DFT results

crystal, case, method, remark, result
MoO2F on C-precovered Mo(110) (7.1 C/nm²), slab cell with a surface area of 1.12 nm², rev-vdW-DF2, the surface itself rearranges; the layer has a lower arrangement that the search missed; the search may have missed a lower arrangement of the layer; may include a further rebuilding of the surface, shortest bond from adsorbate Mo to surface Mo 2.92 Å; minimum adsorbate–surface O–Mo distance 1.84 Å; r(Mo–F) within the adsorbate 1.90 Å; length of the longest Mo-O bond within the adsorbed species 1.97 Å
Mo(NH2)F4 adsorbed on the Mo/N-terminated (001) surface of β-Mo2N, -, rev-vdW-DF2, -, shortest bond from adsorbate Mo to surface Mo 2.80 Å; minimum adsorbate–surface F–Mo distance 2.07 Å; minimum adsorbate–surface N–Mo distance 2.13 Å; length of the longest Mo-F bond within the adsorbed species 2.09 Å; r(Mo–N) within the adsorbate 2.08 Å; r(N–H) within the adsorbate 1.03 Å